lanthanum vanadate (space group P21/c) (temperature: 600) was studied in r2SCAN meta-GGA, where its lattice thermal conductivity along c at 600 K by the Boltzmann equation in r2SCAN equals 1.60 W/(m K).
BeAl2SiO6 (space group Pnma) (temperature: 600) was studied in r2SCAN meta-GGA, where its lattice thermal conductivity along c at 600 K by the Boltzmann equation in r2SCAN equals 7.50 W/(m K).
cubic double perovskite strontium aluminum niobate (temperature: 600) was studied in r2SCAN meta-GGA, where its lattice thermal conductivity along c at 600 K by the Boltzmann equation in r2SCAN equals 4.51 W/(m K).